Computed values

Ruddlesden-Popper Ba3Zr2S7(001) surface (I4/mmm, No. 139), top layer S, then Ba, from the bulk band edges | r2SCAN+rVV10 | CBM depth below vacuum: 3.7 eV
Y-Ni-Al compound Y3Ni6Al2 (Im-3m, No. 229), v_Ni×, in the nickel-rich limit | r²SCAN | defect formation energy: 1.8 eV
Ba2Mn3Sb2O2 (I4/mmm, No. 139), v_Sb×, in the antimony-rich limit | r²SCAN | unrelaxed formation energy E_f: 3.53 eV | net moment change: 0.4 μB
AgCuCdSiTe4 (I-4), Si vacancy, in the growth that favours it most | r2SCAN+rVV10 with HSE06 band edges | defect formation energy at the valence band maximum (q = +2): 1.76 eV | defect formation energy at the valence band maximum (q = +1): 2.19 eV
Y3Ge4 (Cmcm), (010) surface, ending in half a plane of Ge over Y | r²SCAN | surface energy γ: 0.9 J/m^2
barium copper oxide BaCu2O2 (I41/amd, No. 141), F_O | r2SCAN with HSE06 band edges | (+/0) donor level above the valence band: 1.70 eV | (+/0) donor level below the conduction band: 0.88 eV | (0/-) acceptor level above the valence band: 1.94 eV | (0/-) acceptor level below the conduction band: 0.65 eV
delta-NiIn(110) surface (Pm-3m, No. 221), top layer NiIn, then NiIn | r²SCAN | surface energy γ: 1.0 J/m^2
C12H12CdCl2N2O2 (P-1), H vacancy, site 2i at 0.08 0.91 0.7 | HSE06 | (+/0) donor level above the valence band: 2.50 eV | (+/0) donor level below the conduction band: 1.14 eV | (0/-) acceptor level above the valence band: 2.58 eV | (0/-) acceptor level below the conduction band: 1.07 eV
rankinite (Ca3Si2O7), (001) surface plane, top layer O, then Ca and SiO2 | r²SCAN | outward displacement of the outermost O atoms relative to the slab centre: -0.50 Å
La2AgP2O (C2/m), P vacancy, site 4i at 0.45 0 0.55 | HSE06 | (+/0) donor level above the valence band: 0.58 eV | (+/0) donor level below the conduction band: 0.00 eV
LaTaON2(001) surface (Fmmm, No. 69), top layer LaN, then TaON, from the bulk band edges | HSE06 | valence band maximum below the vacuum level: 3.1 eV
calcium fluoride CaF2 (Fm-3m, No. 225), Y_Ca-H_i associate | r²SCAN | metastable (+/0) donor level above the valence band: 3.95 eV
BeZnSn2As4 (I-4), Zn on Sn's site, site 2b at 0 0 0.5, in the growth that favours it most | r2SCAN with HSE06 band edges (remark: further charges may be stable) | defect formation energy at the valence band maximum (q = 0): 1.25 eV | defect formation energy at the valence band maximum (q = -1): 1.27 eV | defect formation energy at the valence band maximum (q = -2): 1.37 eV
Pb0.743Ge0.257Te (Fm-3m, No. 225), randomly substituted solid solution | r2SCAN+rVV10 (remark: The cell didn't keep the structure that is given, since the atoms of one kind of site moved 0.10 Å together, so its values are those of a distorted form) | avg. interatomic distance for bonded Pb–Te pairs: 3.24 Å | avg. interatomic distance for bonded Ge–Te pairs: 3.11 Å
rutile TiO2, H_i | r2SCAN with HSE06 band edges (remark: further charges may be stable) | unpaired electron number in the q = +1 state: 0.00 | unpaired electron number in the q = 0 state: 1
RhSb2 (P21/c), O on Sb's site, site 4e at 0.16 0.14 0.83, in the growth that favours it most | r2SCAN with HSE06 band edges (remark: further charges may be stable) | defect formation energy at the valence band maximum (q = +1): 2.62 eV | defect formation energy at the valence band maximum (q = -1): 2.67 eV